DFT results

| crystal | space group | functional | result |
|---|---|---|---|
| TaPt | Pmma | DFT (r2SCAN) | mass per unit volume 19.24 g/cc; signed distance to the hull of all other phases (positive above) 22 meV per atom; cohesive energy 7.49 eV atom⁻¹; electronic density of states at the Fermi level N(E$_F$) 0.46 per eV per atom |
| LiPb$_4$GdTh$_6$Cl$_{36}$ | P1 | r²SCAN+rVV10 | mass per unit volume 4.17 g/cc; signed distance to the hull of all other phases (positive above) 91 meV per atom; cohesive energy 4.37 eV atom⁻¹ |